Computed values

The (110) surface of HfTaAg (space group P4/nmm) (14.4 Å film) was studied in DFT-HSE06, where its DOS within ~0.2 eV of EF equals 0.673 states/eV per atom.

Within DFT-PBEsol, a (101̄1) slab of Mg-In compound Mg₂In₃ (space group R3̄m, No. 166) (film 11.5 angstroms in thickness) is found to have a surface formation energy of 0.7 J/m^2.

A neutral He interstitial defect (Heᵢ) in LiSrCuF₆ (lithium strontium copper fluoride) (space group P312, No. 149) (supercell size: 27 atoms) was studied in DD-RSH-CAM, where its calculated E_gap (HOMO-LUMO) equals 9.569 eV, its total magnetic moment per cell equals 6 Bohr magnetons and its max. atomic spin moment ms equals 1.619 Bohr magnetons.

Within WC, a (112̄0) slab of SrIn₂P₂ (strontium indium phosphide) (space group R3̄m, No. 166) (film 6.1 angstroms in thickness) (remark: doubtful: it includes the strain energy of another functional's geometry) is found to have a surface formation energy of 0.9 J/m^2.

Within SevenNet-l3i5 (machine-learned potential), BaSr₂Lu₄O₉ (barium strontium lutetium oxide) (space group R32, No. 155) is found to have a cell volume per atom of 16 Å3/atom.

Within rSCAN, a neutral Y self-interstitial (Yᵢ) in C1 S4 Se3 Y8 (space group R3̄m, No. 166) (supercell size: 32 atoms) is found to have a DOS within ~0.4 eV of EF of 0.391 states/eV per atom.

Ag2CuAl2 (space group R3m) was studied in SevenNet-l3i5 (machine-learned potential), where its bulk modulus equals 93 GPa.

Within DFT-PBEsol, Mg substituting for In in Ca2Zn4InGa3 (space group P-4m2) (1 in 4) (remark: doubtful) is found to have a substitution energy of 0.1 eV.

A neutral Te vacancy (V_Te) (6-fold site) in As4 Te3 (space group R3̄m, No. 166) (supercell size: 49 atoms) was studied in TASK, where its DOS within ~0.4 eV of EF equals 0.327 states/eV per atom.

A neutral Mg vacancy in MgHfO3 (space group R-3) (70-atom cell, from the pure elements) was studied in DFT-HSE06 (remark: doubtful: it includes the strain energy of another functional's geometry), where its formation energy E_f equals 10.4 eV.

A (0001) slab of W-Pt compound WPt₃ (space group P6₃/mmc, No. 194) (film 9.2 angstroms in thickness) was studied in DFT (LDA), where its DOS within ~0.2 eV of EF equals 0.595 states/eV per atom.

A (010) slab of La-Co-Ag compound La₂CoAg (space group P2₁/m, No. 11) (film 6.7 angstroms in thickness) was studied in r2SCAN+rVV10, where its DOS within ~0.2 eV of EF equals 0.673 states/eV per atom.